At the DFT-HSE06 level, a gallium–scandium defect pair (Ga_{Si}–Sc_{Si}) in 4H-SiC (P63mc, #186) (4H polytype, charge -1, spin 1/2, on the hexagonal site of Si and the quasi-cubic site of Si, about Cs symmetry) shows a N↑ − N↓ summed over all C atoms of 0.87 electrons, a N↑ − N↓ summed over all Ga atoms of 0.00 electrons, a N↑ − N↓ summed over all Sc atoms of 0.10 electrons and a N↑ − N↓ summed over all Si atoms of 0.02 electrons.
At the PBEsol on HSE06 geometries level, a substitutional nickel atom (Ni_{C}) in cubic diamond (C) (charge 0, spin 1, about C3v symmetry) shows a N↑ − N↓ summed over all C atoms of 1.28 electrons and a N↑ − N↓ summed over all Ni atoms of 0.72 electrons.